Calculated properties

orthorhombic AgMo (space group Cmmm), -0.8% biaxial strain parallel to (001) by PBEsol -> volume 16 Å³ per atom
tetragonal LuPrSn6 (space group P4/mmm), +1.6% biaxial strain parallel to (001) by PBE -> lattice constant a 4.819 Å, lattice constant c 9.181 Å, density 8.008 g/cm³, mean distance to the nearest neighbour 3.308 Å, shortest distance from Sn to its first shell of neighbours 3.288 Å, longest distance from Sn to its first shell of neighbours 3.407 Å